Calculated properties

[optB88-vdW//rev-vdW-DF2] surface reaction H2(ad) → 2 H(ad) on Mo(321) with coadsorbed CH2CHCH2 (2.7 nm⁻²), 1.11 nm² cell (remark: the same calculation in rev-vdW-DF2 missed its lab check on clean surfaces' barriers): ETS − EIS, with the adsorbed reactant as initial state = 0.08 eV, activation barrier for the back reaction starting from separately adsorbed products = 1.19 eV, TS energy vs. gas-phase reactant = -0.18 eV, ΔETS relative to the clean surface (gas-phase reference for both) = 0.17 eV